DFT results

compound  symmetry  system  method  result
Ga₃Pt₂  P-3m1, #164  -  PBEsol  out-of-plane (c-axis) ρλ product 25.45 10⁻¹⁶ Ω m²
CaCu5  P6/mmm  -  PBEsol  out-of-plane (c-axis) ρλ product 6.701 10⁻¹⁶ Ω m²
MoTiTa  P3m1, #156  in the TaWMo lattice  r2SCAN  out-of-plane (c-axis) ρλ product 6.774 10⁻¹⁶ Ω m²
MoRuN  P4/nmm  -  r2SCAN  out-of-plane (c-axis) ρλ product 15.38 10⁻¹⁶ Ω m²
cubic titanium carbide  -  biaxially strained by +2.4% in the (001) plane  r2SCAN  out-of-plane (c-axis) ρλ product 24.34 10⁻¹⁶ Ω m²; strain energy 19.80 meV atom⁻¹; average of the two in-plane principal stresses (tension taken as positive) 12.43 GPa
AlB2-type zirconium diboride  -  -  PBE  out-of-plane (c-axis) ρλ product 24.59 10⁻¹⁶ Ω m²
MoWHfC₂  R3m, #160  in the TiWMoC₂ lattice  r2SCAN  out-of-plane (c-axis) ρλ product 7.438 10⁻¹⁶ Ω m²
NbHf₂C₂N  P3m1, #156  in the Hf₂ZrC₂N lattice  PBEsol  out-of-plane (c-axis) ρλ product 21.43 10⁻¹⁶ Ω m²
NiPdSi₄  P4/mmm, #123  -  PBEsol  out-of-plane (c-axis) ρλ product 10.84 10⁻¹⁶ Ω m²
SnAuMg  P6₃mc, #186  -  r2SCAN  out-of-plane (c-axis) ρλ product 15.56 10⁻¹⁶ Ω m²
Sn₂SrSb₂  P-3m1, #164  in the SrZn₂Sb₂ lattice  PBEsol  out-of-plane (c-axis) ρλ product 14.69 10⁻¹⁶ Ω m²
φ-In₂Ag  I4/mcm, #140  -  PBEsol  out-of-plane (c-axis) ρλ product 10.12 10⁻¹⁶ Ω m²
AlB2-type titanium diboride  -  +2% biaxial strain in (0001), no Poisson relaxation  r2SCAN  out-of-plane (c-axis) ρλ product 28.45 10⁻¹⁶ Ω m²; strain energy 15.15 meV atom⁻¹; average of the two in-plane principal stresses (tension taken as positive) 13.60 GPa
NbTaHfN₃  I4mm, #107  -  r2SCAN  out-of-plane (c-axis) ρλ product 213.9 10⁻¹⁶ Ω m²
NbSiAs  P4/nmm, #129  biaxially strained by -2% in the (001) plane  r2SCAN  out-of-plane (c-axis) ρλ product 84.73 10⁻¹⁶ Ω m²; strain energy 14.91 meV atom⁻¹; average of the two in-plane principal stresses (tension taken as positive) -7.686 GPa
NbTaGe₂  P-6m2, #187  -  PBEsol  out-of-plane (c-axis) ρλ product 8.280 10⁻¹⁶ Ω m²